Simulation summary

* orthorhombic tungsten carbide W2C (space group Pnnm): r2SCAN shear modulus μ 177 GPa, elastic modulus 454 GPa; vs experiment: W2C (phase not stated): Young's modulus 422 GPa
* orthorhombic potassium sodium indium iodide K3Na2In4I9 (space group Immm): r2SCAN+rVV10 shear modulus μ 8 GPa, elastic modulus 20 GPa
* Co5Pt4 (space group Cmcm): r2SCAN shear modulus μ 77 GPa, elastic modulus 208 GPa
* MnCoNiGe (space group F-43m): r2SCAN shear modulus μ 84 GPa, elastic modulus 218 GPa
* tetragonal barium tin sulfide Ba3SnS5 (space group P4/ncc): r2SCAN shear modulus μ 20 GPa, elastic modulus 49 GPa
* monoclinic Al4 Ge3 O12 (space group C2/c): r2SCAN shear modulus μ 103 GPa, elastic modulus 253 GPa
* triclinic bismuth ruthenium oxide Bi23RuO37 (space group P1): r2SCAN shear modulus μ 30 GPa, elastic modulus 73 GPa
* GaSiTe (space group P-3m1): r2SCAN+D4 shear modulus μ 23 GPa, elastic modulus 56 GPa
* tetragonal magnesium tin selenide Mg25SnSe27 (space group I4mm): r2SCAN+rVV10 shear modulus μ 44 GPa, elastic modulus 107 GPa
* orthorhombic nickel tin antimonide Ni2SnSb (space group Pmmn): r2SCAN+rVV10 shear modulus μ 62 GPa, elastic modulus 161 GPa
* orthorhombic SrZn12 intermetallic (space group Ima2): r2SCAN shear modulus μ 43 GPa, elastic modulus 107 GPa
* Zn2Ge3O8 (space group P4332): r2SCAN shear modulus μ 66 GPa, elastic modulus 175 GPa